First-principles data

La₃BiO₇ (space group No. 2), temperature: 300, mass of: La, mass: 209.0 / Boltzmann equation in PET-MAD, on a structure that the potential relaxed and DFT didn't, with La's mass set to 209 / proportion of lattice thermal conductivity due to intermode tunnelling at 300 K (Boltzmann transport, ML interatomic potential, modified mass for one element) 15.66 % / MLP-BTE ratio of four-phonon to total scattering for heat-conducting modes at T = 300 K, with the mass of one atomic species altered 6.8 % / mean free path above which phonons carry half of the heat at 300 K (Boltzmann transport equation, machine-learned potential, altered mass for one element) 30.0 nm / κL along a at 300 K (MLIP + BTE, one element's mass changed) 2.66 W/m·K / lattice thermal conductivity along the b axis at 300 K from the Boltzmann transport equation using a machine-learning potential with the atomic mass of one element changed 2.57 W/m·K / MLIP-based κph parallel to c at 300 K from the Peierls–Boltzmann equation, with one element assigned a different atomic mass 2.86 W/m·K
CdIn₄P₄S (space group No. 160), temperature: 300, grain: 20, mass of: Cd, mass: 65.4 / Boltzmann equation in PET-MAD, on a structure that the potential relaxed and DFT didn't, with Cd's mass set to 65.4 / proportion of lattice thermal conductivity due to intermode tunnelling at 300 K (Boltzmann transport, ML interatomic potential, modified mass for one element) 0.71 % / MLP-BTE ratio of four-phonon to total scattering for heat-conducting modes at T = 300 K, with the mass of one atomic species altered 26.8 % / mean free path above which phonons carry half of the heat at 300 K (Boltzmann transport equation, machine-learned potential, altered mass for one element) 360.1 nm / κL along a at 300 K (MLIP + BTE, one element's mass changed) 28.53 W/m·K / lattice thermal conductivity along the b axis at 300 K from the Boltzmann transport equation using a machine-learning potential with the atomic mass of one element changed 28.53 W/m·K / MLIP-based κph parallel to c at 300 K from the Peierls–Boltzmann equation, with one element assigned a different atomic mass 22.10 W/m·K
MgSc2O4 (space group Fdd2), temperature: 300, mass of: Mg, mass: 50.9 / Boltzmann equation in PET-MAD, on a structure that the potential relaxed and DFT didn't, with Mg's mass set to 50.9 / proportion of lattice thermal conductivity due to intermode tunnelling at 300 K (Boltzmann transport, ML interatomic potential, modified mass for one element) 9.99 % / MLP-BTE ratio of four-phonon to total scattering for heat-conducting modes at T = 300 K, with the mass of one atomic species altered 3.5 % / mean free path above which phonons carry half of the heat at 300 K (Boltzmann transport equation, machine-learned potential, altered mass for one element) 14.7 nm / κL along a at 300 K (MLIP + BTE, one element's mass changed) 4.54 W/m·K / lattice thermal conductivity along the b axis at 300 K from the Boltzmann transport equation using a machine-learning potential with the atomic mass of one element changed 6.33 W/m·K / MLIP-based κph parallel to c at 300 K from the Peierls–Boltzmann equation, with one element assigned a different atomic mass 8.83 W/m·K
zircon scandium orthovanadate, temperature: 300, grain: 20, mass of: Sc, mass: 88.9 / Boltzmann equation in PET-MAD, on a structure that the potential relaxed and DFT didn't, with Sc's mass set to 88.9 / proportion of lattice thermal conductivity due to intermode tunnelling at 300 K (Boltzmann transport, ML interatomic potential, modified mass for one element) 17.06 % / MLP-BTE ratio of four-phonon to total scattering for heat-conducting modes at T = 300 K, with the mass of one atomic species altered 11.2 % / mean free path above which phonons carry half of the heat at 300 K (Boltzmann transport equation, machine-learned potential, altered mass for one element) 3.6 nm / κL along a at 300 K (MLIP + BTE, one element's mass changed) 3.17 W/m·K / lattice thermal conductivity along the b axis at 300 K from the Boltzmann transport equation using a machine-learning potential with the atomic mass of one element changed 3.17 W/m·K / MLIP-based κph parallel to c at 300 K from the Peierls–Boltzmann equation, with one element assigned a different atomic mass 3.76 W/m·K
magnesium germanium diarsenide (MgGeAs₂) (space group No. 122), temperature: 300, mass of: Mg, mass: 112.4 / Boltzmann equation in PET-MAD, on a structure that the potential relaxed and DFT didn't, with Mg's mass set to 112.4 / proportion of lattice thermal conductivity due to intermode tunnelling at 300 K (Boltzmann transport, ML interatomic potential, modified mass for one element) 1.00 % / MLP-BTE ratio of four-phonon to total scattering for heat-conducting modes at T = 300 K, with the mass of one atomic species altered 8.0 % / mean free path above which phonons carry half of the heat at 300 K (Boltzmann transport equation, machine-learned potential, altered mass for one element) 190.7 nm / κL along a at 300 K (MLIP + BTE, one element's mass changed) 10.57 W/m·K / lattice thermal conductivity along the b axis at 300 K from the Boltzmann transport equation using a machine-learning potential with the atomic mass of one element changed 10.57 W/m·K / MLIP-based κph parallel to c at 300 K from the Peierls–Boltzmann equation, with one element assigned a different atomic mass 10.14 W/m·K
MgGa₂SiN₄ (space group No. 31), temperature: 300, mass of: Ga, mass: 26.2 / Boltzmann equation in PET-MAD, on a structure that the potential relaxed and DFT didn't, with Ga's mass set to 26.2 / proportion of lattice thermal conductivity due to intermode tunnelling at 300 K (Boltzmann transport, ML interatomic potential, modified mass for one element) 0.27 % / MLP-BTE ratio of four-phonon to total scattering for heat-conducting modes at T = 300 K, with the mass of one atomic species altered 1.9 % / mean free path above which phonons carry half of the heat at 300 K (Boltzmann transport equation, machine-learned potential, altered mass for one element) 260.0 nm / κL along a at 300 K (MLIP + BTE, one element's mass changed) 97.25 W/m·K / lattice thermal conductivity along the b axis at 300 K from the Boltzmann transport equation using a machine-learning potential with the atomic mass of one element changed 96.66 W/m·K / MLIP-based κph parallel to c at 300 K from the Peierls–Boltzmann equation, with one element assigned a different atomic mass 96.53 W/m·K
La₃YO₆ (space group No. 206), temperature: 300, mass of: Y, mass: 45.0 / Boltzmann equation in PET-MAD, on a structure that the potential relaxed and DFT didn't, with Y's mass set to 45 / proportion of lattice thermal conductivity due to intermode tunnelling at 300 K (Boltzmann transport, ML interatomic potential, modified mass for one element) 8.94 % / MLP-BTE ratio of four-phonon to total scattering for heat-conducting modes at T = 300 K, with the mass of one atomic species altered 2.2 % / mean free path above which phonons carry half of the heat at 300 K (Boltzmann transport equation, machine-learned potential, altered mass for one element) 79.4 nm / κL along a at 300 K (MLIP + BTE, one element's mass changed) 5.37 W/m·K / lattice thermal conductivity along the b axis at 300 K from the Boltzmann transport equation using a machine-learning potential with the atomic mass of one element changed 5.37 W/m·K / MLIP-based κph parallel to c at 300 K from the Peierls–Boltzmann equation, with one element assigned a different atomic mass 5.37 W/m·K
gallium orthovanadate (GaVO₄) (space group No. 63), temperature: 300, mass of: Ga, mass: 52.0 / Boltzmann equation in PET-OMat, on a structure that the potential relaxed and DFT didn't, with Ga's mass set to 52 / proportion of lattice thermal conductivity due to intermode tunnelling at 300 K (Boltzmann transport, ML interatomic potential, modified mass for one element) 4.00 % / MLP-BTE ratio of four-phonon to total scattering for heat-conducting modes at T = 300 K, with the mass of one atomic species altered 4.0 % / mean free path above which phonons carry half of the heat at 300 K (Boltzmann transport equation, machine-learned potential, altered mass for one element) 34.7 nm / κL along a at 300 K (MLIP + BTE, one element's mass changed) 12.27 W/m·K / lattice thermal conductivity along the b axis at 300 K from the Boltzmann transport equation using a machine-learning potential with the atomic mass of one element changed 9.54 W/m·K / MLIP-based κph parallel to c at 300 K from the Peierls–Boltzmann equation, with one element assigned a different atomic mass 8.37 W/m·K
yttrium vanadate (YVO₄) (space group No. 141), temperature: 300, mass of: Y, mass: 45.0 / Boltzmann equation in PET-MAD, on a structure that the potential relaxed and DFT didn't, with Y's mass set to 45 / proportion of lattice thermal conductivity due to intermode tunnelling at 300 K (Boltzmann transport, ML interatomic potential, modified mass for one element) 4.61 % / MLP-BTE ratio of four-phonon to total scattering for heat-conducting modes at T = 300 K, with the mass of one atomic species altered 10.9 % / mean free path above which phonons carry half of the heat at 300 K (Boltzmann transport equation, machine-learned potential, altered mass for one element) 27.1 nm / κL along a at 300 K (MLIP + BTE, one element's mass changed) 9.03 W/m·K / lattice thermal conductivity along the b axis at 300 K from the Boltzmann transport equation using a machine-learning potential with the atomic mass of one element changed 9.03 W/m·K / MLIP-based κph parallel to c at 300 K from the Peierls–Boltzmann equation, with one element assigned a different atomic mass 15.62 W/m·K
Y₂CO₂N₂ (space group No. 164), temperature: 300, mass of: Y, mass: 178.5 / Boltzmann equation in PET-MAD, on a structure that the potential relaxed and DFT didn't, with Y's mass set to 178.5 / proportion of lattice thermal conductivity due to intermode tunnelling at 300 K (Boltzmann transport, ML interatomic potential, modified mass for one element) 2.37 % / MLP-BTE ratio of four-phonon to total scattering for heat-conducting modes at T = 300 K, with the mass of one atomic species altered 10.2 % / mean free path above which phonons carry half of the heat at 300 K (Boltzmann transport equation, machine-learned potential, altered mass for one element) 30.5 nm / κL along a at 300 K (MLIP + BTE, one element's mass changed) 9.91 W/m·K / lattice thermal conductivity along the b axis at 300 K from the Boltzmann transport equation using a machine-learning potential with the atomic mass of one element changed 9.91 W/m·K / MLIP-based κph parallel to c at 300 K from the Peierls–Boltzmann equation, with one element assigned a different atomic mass 6.49 W/m·K